Computed values

- Hg$_{2}$Cd$_{4}$SSe$_{5}$ [P3m1], Bi-for-Se substitution (site 2 of 5), substitution level 1/15: DFT (PBE) (remark: doubtful: the moment doesn't fit the electron count, so bands are partly filled on this k-mesh) cell spin magnetic moment 0.778 Bohr magnetons, maximum site-projected spin moment 0.212 Bohr magnetons
- Mo$_{2}$W$_{2}$Se$_{7}$Te [P3m1], neutral H interstitial, calculated in a cell of 36 atoms: vdW-DF-C09 (remark: doubtful) cell spin magnetic moment 0.013 Bohr magnetons, maximum site-projected spin moment 0.003 Bohr magnetons